First-principles data

gaseous Se(CF3)2, name: bis(trifluoromethyl)selenium by binary-encounter-Bethe (BEB) theory on Hartree-Fock orbitals with an ωB97M-V threshold (remark: not checked against measurements) → total cross section for ionization by electron impact at 12 eV 0.232 Å², total cross section for ionization by electron impact at 15 eV 0.739 Å², total cross section for ionization by electron impact at 20 eV 1.84 Å², total cross section for ionization by electron impact at 30 eV 4.99 Å², total cross section for ionization by electron impact at 50 eV 8.82 Å², total cross section for ionization by electron impact at 70 eV 10.4 Å²
gaseous C5F10O, name: perfluoro(3-methyl-2-butanone) by binary-encounter-Bethe (BEB) theory on Hartree-Fock orbitals with an ωB97M-V threshold (remark: not checked against measurements) → total cross section for ionization by electron impact at 12 eV 0.0148 Å², total cross section for ionization by electron impact at 15 eV 0.185 Å², total cross section for ionization by electron impact at 20 eV 0.842 Å², total cross section for ionization by electron impact at 30 eV 5.14 Å², total cross section for ionization by electron impact at 50 eV 11.3 Å², total cross section for ionization by electron impact at 70 eV 14.3 Å²